orthorhombic Sn2GeSiO8 (space group No. 65) by PET-OMAD-S (machine-learned potential) (remark: without LO-TO splitting) → top zone-centre optical mode 796 1/cm
trigonal GaTaHfC (space group No. 164), +1% (11-20) biaxial strain, out-of-plane dimension fixed by r2SCAN (remark: without LO-TO splitting) → top zone-centre optical mode 635 1/cm
monoclinic In2KCsO2 (space group No. 8), under +1.2% shear between [001] and [010] by HSE06 (remark: without LO-TO splitting) → top zone-centre optical mode 397 1/cm
cubic Sn2Co (space group No. 225), +1% (001) biaxial strain, out-of-plane dimension fixed by MACE-MPA-0 (machine-learned potential) (remark: without LO-TO splitting) → top zone-centre optical mode 179 1/cm
tetragonal SnPtRuSc (space group No. 119) by PBEsol (remark: without LO-TO splitting) → top zone-centre optical mode 264 1/cm
CoPt2Pd2 (space group I4mm), on the lattice of CoPt2Ni2 by r2SCAN (remark: doubtful; without LO-TO splitting) → top zone-centre optical mode 310 1/cm
rhombohedral CdPbSe2 (space group No. 160), in the HgCdSe2 lattice by r2SCAN (remark: without LO-TO splitting) → top zone-centre optical mode 223 1/cm
tetragonal Au2AlCaBa (space group No. 119) by PET-OMAD-S (machine-learned potential) (remark: without LO-TO splitting) → top zone-centre optical mode 237 1/cm
Al4N3P (space group Pm), +3% biaxial strain in the (001) plane by r2SCAN (remark: without LO-TO splitting) → top zone-centre optical mode 700 1/cm
Sr2LaNbO6 (space group C2/m), on the lattice of Ba2LaNbO6 by PBEsol (remark: without LO-TO splitting) → top zone-centre optical mode 701 1/cm
HgZnSn2Sb4 (space group I-4), +4.5% shear strain between [110] and [001] by r2SCAN (remark: without LO-TO splitting) → top zone-centre optical mode 188 1/cm
hexagonal BiSF (space group No. 186) by PBEsol (remark: without LO-TO splitting) → top zone-centre optical mode 275 1/cm